DFT results

Calculations on strontium chromate (SrCrO4) (space group I41/amd, tetragonal) with DFT (r2SCAN) (remark: doubtful) yield a direction-averaged hole mass mh (harmonic mean) of 5.042 m0.
Calculations on AsAuSe4 (space group P-1, triclinic) with HSE06+D3(BJ) (remark: doubtful) yield a direction-averaged hole mass mh (harmonic mean) of 0.572 m0.
Calculations on Mg4S5Zn (space group R-3m, rhombohedral) with TASK yield a direction-averaged hole mass mh (harmonic mean) of 1.022 m0.
With DFT-PBEsol, we obtain for AuCu2PS4 (space group I-42m, tetragonal) (remark: doubtful) a direction-averaged hole mass mh (harmonic mean) of 0.404 m0.
With r²SCAN+rVV10, we obtain for S4SeZn5 (space group Imm2, orthorhombic) a direction-averaged hole mass mh (harmonic mean) of 0.416 m0.
With DFT-PBEsol, we obtain for GeHfO8Si2 (space group Cmm2, orthorhombic) a direction-averaged hole mass mh (harmonic mean) of 1.659 m0, a Voigt–Reuss–Hill shear modulus of 147.8 GPa, a VRH Young's modulus of 371.1 GPa, a polycrystalline Poisson's ratio ν (Hill average) of 0.255 and a longitudinal wave velocity of the polycrystalline aggregate of 8.354 km/s.
With DFT-PBEsol, we obtain for MgZn3Se4 (space group P-43m) a direction-averaged hole mass mh (harmonic mean) of 0.275 m0, a Voigt–Reuss–Hill shear modulus of 23.85 GPa, a VRH Young's modulus of 63.25 GPa, a second-order elastic constant C11 of 80.25 GPa and a second-order elastic constant C12 of 50.68 GPa.
Calculations on Cu2S2SiTe2Zn (space group C2, monoclinic) with DFT (r2SCAN) yield a direction-averaged hole mass mh (harmonic mean) of 0.424 m0.
Calculations on BaBeAsH (space group P3m1) with DFT-PBEsol yield a direction-averaged hole mass mh (harmonic mean) of 1.717 m0.
With DFT (LDA), we obtain for NaSr2O6I (space group R-3) a direction-averaged hole mass mh (harmonic mean) of 2.350 m0.
With TPSS, we obtain for KLiTe (space group P4/nmm, tetragonal) a direction-averaged hole mass mh (harmonic mean) of 0.672 m0.
Calculations on F6GaIn2Na (space group Fm-3m, cubic) with DFT-PBEsol yield a direction-averaged hole mass mh (harmonic mean) of 1.864 m0, a Voigt–Reuss–Hill shear modulus of 11.36 GPa, a VRH Young's modulus of 31.69 GPa, a second-order elastic constant C11 of 82.45 GPa, a second-order elastic constant C12 of 33.64 GPa and a second-order elastic constant C44 of 6.43 GPa.